* (H3O)BF4 in R3: the Bethe-Salpeter equation for an X-ray absorption spectrum (on r2SCAN's bands) BSE absorption cross-section at the first B K-edge peak 17.275 Mb